Task: estimate the transition-state theory on HSE06-D3(BJ)//r2SCAN+rVV10 result for trimethylgallium adsorbed on a full inhibitor layer of aniline (bound by aniline + OH* → C6H6N* + H2O; 4.2 per nm²) on amorphous HfO2 with 6.7 OH per nm² (1.19 nm² cell) (remark: not checked against measurements; one patch of a glass that a learned potential made; with estimated vibrations).
Answer: Arrhenius activation energy for molecular desorption (250 °C) 0.47 eV, log10(k_des/s⁻¹) for molecular desorption at 150 °C 10.5, log10(k_des/s⁻¹) for molecular desorption at 250 °C 11.6 and log10(k_des/s⁻¹) for molecular desorption at 350 °C 12.3